NaCuBeSnS₄ (space group I4̄), Ni_Cu by the study of a defect (r2SCAN, against HSE06's band edges) → defect formation energy E_f (EF at midgap, most favorable chemical potentials) 0.56 eV
Zn₂GaVN₄ (space group Pbca), C_N by the study of a defect (r2SCAN, against HSE06's band edges) → defect formation energy E_f (EF at midgap, most favorable chemical potentials) 2.39 eV
K₂PbSnIBrCl₄ (space group P1̄), S_Cl by the study of a defect (r2SCAN+rVV10, against HSE06's band edges, with one trapped carrier's self-interaction removed) → defect formation energy E_f (EF at midgap, most favorable chemical potentials) 0.39 eV
MgBe2S3 (space group Cc), P on S's site by the study of a defect (r2SCAN, against HSE06's band edges) → defect formation energy E_f (EF at midgap, most favorable chemical potentials) 1.15 eV
Li₃N (space group Pm3̄m), Hᵢ by the study of a defect (r2SCAN, against HSE06's band edges) → defect formation energy E_f (EF at midgap, most favorable chemical potentials) -0.02 eV
pyrochlore Y₂Pt₂O₇, Ca_Y by the study of a defect (r2SCAN+rVV10, against HSE06's band edges, with one trapped carrier's self-interaction removed) → defect formation energy E_f (EF at midgap, most favorable chemical potentials) -0.05 eV
AgCu₉Be₅Si₅Te₂₀ (space group I4̄), Hᵢ by the study of a defect (r2SCAN+rVV10, against HSE06's band edges) → defect formation energy E_f (EF at midgap, most favorable chemical potentials) 1.55 eV
OsGaAl (space group Fdd2), Hᵢ by the study of a defect (r2SCAN, against HSE06's band edges) → defect formation energy E_f (EF at midgap, most favorable chemical potentials) 1.85 eV
In₂Al₂TeS₅ (space group P3₁), Be_Al by the study of a defect (r2SCAN, against HSE06's band edges, with one trapped carrier's self-interaction removed) → defect formation energy E_f (EF at midgap, most favorable chemical potentials) 0.70 eV
LiAgSiS₃ (space group Cc), P_S by the study of a defect (r2SCAN+rVV10, against HSE06's band edges, with one trapped carrier's self-interaction removed) → defect formation energy E_f (EF at midgap, most favorable chemical potentials) 0.86 eV, acceptor-related emission peak energy 1.96 eV, classical energy barrier to non-radiative capture at the defect 2.86 eV
Cu2SiTe2Se (space group Cmc21), interstitial H by the study of a defect (r2SCAN+rVV10, against HSE06's band edges) → defect formation energy E_f (EF at midgap, most favorable chemical potentials) 1.13 eV
FeSi₇H₆ (space group P4̄3m), Mn_Fe by the study of a defect (r2SCAN, against HSE06's band edges) → defect formation energy E_f (EF at midgap, most favorable chemical potentials) -0.28 eV
herzenbergite (SnS), Hᵢ by the study of a defect (r2SCAN+rVV10, against HSE06's band edges) → defect formation energy E_f (EF at midgap, most favorable chemical potentials) 1.49 eV
Cd₃ZnTe₄ (space group Pmn2₁), Hᵢ by the study of a defect (r2SCAN+rVV10, against HSE06's band edges) → defect formation energy E_f (EF at midgap, most favorable chemical potentials) 2.05 eV
Ba₃SrC₆ (space group P2₁), N_C by the study of a defect (r2SCAN+rVV10, against HSE06's band edges) → defect formation energy E_f (EF at midgap, most favorable chemical potentials) -0.30 eV
YZnPO (space group R3̄m), Hᵢ by the study of a defect (r2SCAN, against HSE06's band edges) → defect formation energy E_f (EF at midgap, most favorable chemical potentials) 0.76 eV, H⁺ interstitial formation energy at the valence band edge 1.32 eV
AsTeSe (space group C2/m), interstitial H by the study of a defect (r2SCAN+rVV10, against HSE06's band edges) → defect formation energy E_f (EF at midgap, most favorable chemical potentials) 1.08 eV
HfSiO4 (space group I41/amd), interstitial Cu by the study of a defect (r2SCAN, against HSE06's band edges) → defect formation energy E_f (EF at midgap, most favorable chemical potentials) 3.47 eV, formation energy of interstitial Cu at mid-gap, referenced to elemental Cu 3.47 eV
LiZn₂InTe₄ (space group I4̄2m), Hᵢ by the study of a defect (r2SCAN+rVV10, against HSE06's band edges) → defect formation energy E_f (EF at midgap, most favorable chemical potentials) 2.13 eV
Cs₃KAu₂Br₂ (space group P4/mmm), Ca_K by the study of a defect (r2SCAN+rVV10, against HSE06's band edges) → defect formation energy E_f (EF at midgap, most favorable chemical potentials) 0.10 eV
TlAlS₂ (space group C2/c), Be_Al by the study of a defect (r2SCAN+rVV10, against HSE06's band edges) → defect formation energy E_f (EF at midgap, most favorable chemical potentials) 0.10 eV
Li₅Ag₃Sn₄O₁₂ (space group C2/m), Pd_Ag by the study of a defect (r2SCAN+rVV10, against HSE06's band edges) → defect formation energy E_f (EF at midgap, most favorable chemical potentials) 1.19 eV
P₄O₆ (space group P2₁/m), Hᵢ by the study of a defect (r2SCAN+rVV10, against HSE06's band edges) → defect formation energy E_f (EF at midgap, most favorable chemical potentials) 1.45 eV
IrSiSe (space group P2₁/c), Hᵢ by the study of a defect (r2SCAN, against HSE06's band edges) → defect formation energy E_f (EF at midgap, most favorable chemical potentials) 1.58 eV